## MoOBr2 adsorbed on Mo(111)
detailed balance with unit sticking on rev-vdW-DF2 results
remark: this method missed its lab check on binding energies
log10 k_des(200 °C) in s⁻¹: -51.1
log10 k_des(300 °C) in s⁻¹: -38.9
log10 k_des(400 °C) in s⁻¹: -30.3